DFT results

Compound; Case; Method; Remark; ²⁵Mg quadrupolar coupling constant C_Q [MHz]; Asymmetry parameter of the electric-field-gradient (EFG) tensor; Local spin population from Voronoi analysis [electrons]; net s-electron spin within the atom's projector augmented-wave sphere [electrons]; d-projected spin magnetization within the atom's PAW sphere [electrons]
periclase (MgO); Ga-for-Mg substitution next to a Li-for-Mg substitution, charge +1, spin 1/2, about Cs symmetry, nucleus: Mg with 6 O at 2.00 to 2.22 Å, 2.22 Å from the atom with the most spin; DFT-HSE06; HSE06, which gave the structure, may spread the hole too far; 4.91; 0.03; 0.003; -0.003; 0.002